r2SCAN ΔSCF on r2SCAN+rVV10 geometries gives a C atom (in C4O4W; bonded to O and W, and to Cu of the surface; one of 2 alike) of the adsorbed product of the step W(CO)5* → W(CO)4* + CO* (earlier: W(CO)6 dissociates at its bond to CO) on clean Cu(111) (coverage 1.14 × 10¹⁴ cm⁻²) (remark: its lab check passed, but had no case like this; the product may have lower forms) a C 1s core-level binding energy relative to EF (calibrated against one experimental peak) of 285.53 eV.
r2SCAN ΔSCF on r2SCAN+rVV10 geometries gives a C atom (in C4H10Ga; bonded to 3 H and C; 2.4 Å above the adsorbate-free surface's top heavy atom) of reacted GaEt3 (split into C4H10Ga (on O) and C2H5 (on Ga)) on bare (010) face of beta-Ga2O3 (coverage 0.73 × 10¹⁴ cm⁻²) (remark: its lab check passed, but had no case like this; the surface is metastable, as it has a lower form; other products may be lower) a C 1s core-level binding energy (CLBE, from the surface's pre-adsorption vacuum level, aligned to one measured peak) of 290.10 eV.